DFT results

formula  space group  method  result
MgPdF₆  R3̄, no. 148  r2SCAN  m_n* parallel to the (001) plane 11 m0; electron effective mass along [001] 5.1 m0
Tl₂U₃SbO₁₂  C2/m, no. 12  r²SCAN+U  electron effective mass along the b axis 14 m0; effective electron mass at 6° to the c direction 46 m0